Simulation summary

We ran GGA-PBEsol on Co3Ni2AgAl15 (Cm) and found that its E_form is -0.18 eV per atom.

We ran GGA-PBEsol on AlAgCo (I4mm, no. 107) and found that its mean atomic volume is 13.4 A^3/atom.

We ran HISS on the (11-20) surface of SrMnF6 (R-3m) (7.1 Å film) and found that its maximum local spin moment is 2.650 μB.

When Ge-site In (InGe) (site 1 of 2) in ZnBeGe2As4 (I-4, no. 82) (doped with 10% indium) is calculated with HSE, the theoretical largest gap near EF is 1.299 eV and the theoretical HOMO-LUMO energy gap ΔEHL is 0.000 eV.

When Pt-site Ga (GaPt) in α-diplatinum silicide (doped with 12.5% gallium) is calculated with HSE, the DOS within ~0.4 eV of EF is 0.281 states/eV per atom.

We ran TPSSh on As-site Ge (GeAs) (site 3 of 4) in AlIn2PAs2 (P3m1, no. 156) (1 out of 16) (remark: doubtful) and found that its theoretical largest gap near EF is 0.503 eV.

We ran SevenNet-l3i5 (machine-learned potential) on BiSn2Ga (I-42d, no. 122) and found that its elastic stiffness coefficient c44 is 8.30 GPa, its VRH Poisson's ratio is 0.396, its longitudinal sound velocity vl (polycrystalline) is 2.456 km/s, its S-wave velocity of the polycrystalline material is 1.018 km/s and its θD^el is 104.6 K.

When SnGeSi2O8 (Pm, no. 6) is calculated with GGA-PBEsol, the bulk modulus B is 246 GPa.